Q: What does DFT-r2SCAN give for a (10-11)-oriented Au4InGa2 surface [R-3m] (10.9 Å thin film)?
A: The vacuum work function is 4.52 eV.

Task: estimate the DFT-HSE06 result for Sb substituting for Mg (site 1 of 2) in MgS2O7 [P-1] (25% Sb).
Answer: mean dopant-site bond length (CN = 6) 2.554 Å and relative variation of the volume per atom 5.791 %

Task: estimate the HSE06+D3 result for a sheet of As2SSe2 [R-3m] (1 layer).
Answer: average nearest-neighbor distance 2.602 Å, separation of the outermost nuclei along the surface normal 6.193 Å and a 3.685 Å

Q: What does DFT-r2SCAN give for the (101) surface of Ba4AsP [P4/mmm] (13.2 Å film)?
A: The vacuum work function is 2.06 eV.

Q: What does SCAN+rVV10 give for Pd substituting for Ti in CaTi2O4 [Cmcm] (1 in 12)?
A: The electronic DOS in a window of about ±0.4 eV centered on the Fermi energy is 0.367 states/eV per atom.

Task: estimate the HSE06+D3(BJ) result for As_Te (site 2 of 3) in ordered HfS0.5Te1.5 [Pm] (site fraction 1/12).
Answer: substitution energy 1.16 eV

Q: What does DFT-r2SCAN give for Ta_Nb in NbMnFeAl [F-43m] (site fraction 1/8)?
A: The substitution energy is 0.05 eV.

Task: estimate the DFT-PBEsol result for a (100)-oriented CaLaZn surface [I4mm] (9.0 Å thin film).
Answer: vacuum work function 3.09 eV